[HSE06] Cd7ZnS2Se6 [Pm]: lattice constant a = 7.388 Å, b lattice parameter = 4.254 Å, c = 14.11 Å
[PBEsol] trigonal CoSnMgF6 (11-20) [No. 149], 10.6 Å film: conduction band minimum below the vacuum level = 4.72 eV
[AM05] tetragonal AuPd2Cr [No. 123], point defect Pt_{Au}, 1 in 8 (remark: doubtful: it includes the strain energy of another functional's geometry): energy of substitution = -0.24 eV
[HSE06+D3(BJ)] BiSb5Se2Te7 [P3m1], P substituting for Se (3-fold site), 1 in 6 (remark: doubtful: it includes the strain energy of another functional's geometry): energy of substitution = 1.12 eV
[SevenNet-0 (machine-learned potential)] tetragonal Pb2BeMgP4 [No. 82]: shear modulus (VRH average) = 10.09 GPa, isotropic Young's modulus in the Voigt–Reuss–Hill (VRH) scheme = 28.45 GPa, elastic stiffness c11 = 57.41 GPa, elastic stiffness c12 = 45.91 GPa, elastic stiffness c13 = 50.15 GPa, elastic stiffness c33 = 70.21 GPa
[HSEsol] orthorhombic CoZrGe [No. 62]: density of electronic states g(E) within roughly 0.4 eV on either side of the Fermi level = 0.491 states/eV per atom
[PBEsol] Pd2ZnIn2 [P4/mbm], (100) surface, 6.9 Å film: E_vac − EF = 4.38 eV
[PBEsol] tetragonal ZnHf2 (100) [No. 139], 8.0 Å film: density of electronic states g(E) within roughly 0.2 eV on either side of the Fermi level = 1.114 states/eV per atom
[r²SCAN] Bi2Ti6N, thin (0001)-oriented layer, about 14 Å thick (on the ordered crystal's own axes), with As for the outermost Bi: net spin moment = 0.37 μB per atom
[PBEsol] tetragonal InRh5Ta4 (101) [No. 123], 8.5 Å film: γ_surf = 2.73 J m-2
[r2SCAN+rVV10] orthorhombic ordered RuCl2.5I0.5 [No. 38], neutral point defect Xe_{i}, 32-atom cell: largest atomic shift in the host crystal = 1.007 Å
[r²SCAN] Nb4O5 [P42/nmc], Lu substituting for Nb, 1 in 16: density of electronic states g(E) within roughly 0.4 eV on either side of the Fermi level = 0.277 states/eV per atom